Calculated properties

We ran PBEsol+DMFT on Mo2C (molybdenum carbide) in R-3m and found that its largest screened d-shell local moment in the paramagnetic phase is 0.083 μ_B, its largest equal-time local magnetic moment of any d shell is 1.746 μ_B and its ratio of the quasiparticle effective mass to the band mass is 1.096. We ran r²SCAN on BaIn4GeSi2 in P4/mmm and found that its formation enthalpy is -0.07 eV per atom. We ran WC on HfGeS in P4/nmm and found that its DOS near EF (about ±0.2 eV) is 0.168 states/eV per atom. We ran PBEsol+D3 on Ga2SiTe in I-42d and found that its formation enthalpy is -0.12 eV per atom. We ran r2SCAN+D3(BJ) on MgAl2Se4 in I-42m (remark: without LO-TO splitting) and found that its highest Γ-point phonon frequency is 424 cm^-1. We ran PBEsol on GeSnO3 in R-3 and found that its wavenumber of the lowest-lying optical phonon at the Brillouin zone centre (negative if imaginary) is 106.1 cm^-1. We ran MACE-MPA-0 (machine-learned potential) on Zr4GaSi in I422 and found that its volume per atom is 19.8 Å^3/atom. When Na2PbZnF6 (sodium lead zinc fluoride) in Fm-3m is calculated with PET-MAD-S 1.6+D3(BJ) (machine-learned potential) (remark: without LO-TO splitting), the highest Γ-point phonon frequency is 518 cm^-1.